Calculated properties

## hydroxylated α-cristobalite SiO2(101) (single silanols, 4.9 OH/nm²), C atom (in C5H14OSbSeSi; bonded to 2 H, O and C) of the adsorbed product of the step O-Sb(OEt)2* + Se(SiMe3)2 → O-Sb(OEt)(Se(SiMe3))* + SiMe3(OEt) (earlier: Sb(OEt)3 binds at O-H and loses OEt as EtOH), θ = 0.61 nm⁻²
r2SCAN on r2SCAN+rVV10 geometries results
remark: the product may have lower forms; less sure, as electrons probably drifted into a level that the hole pulls down
net Bader charge of the core-ionized carbon atom, core-hole charge included: -0.58 e
adsorbate Bader electron gain in the core-hole state (overstates charge transfer): 0.10